When Mg5Zr2Ta2 in Immm is calculated with HSE06, the theoretical energy gap is 0.00 eV. We ran r2SCAN on a Ge-on-Ga substitution in GaIrV6 in No. 200 (1/4 substitution) and found that its density of states within about 0.4 eV of the Fermi energy is 0.903 states/eV per atom. We ran r2SCAN on a neutral Br vacancy defect in AgLaFr2Br6 in No. 225 (40-atom host supercell) and found that its mean outward relaxation of the nearest neighbours around the defect is -0.929 Å and its displacement d_max of the most displaced host atom is 1.615 Å. We ran PBEsol on a neutral Cd vacancy in CsGdCdSe3 in Cmcm (36-atom cell) and found that its total magnetization of the cell is 40 Bohr magnetons and its largest local spin magnetic moment μ_spin is 6.916 Bohr magnetons.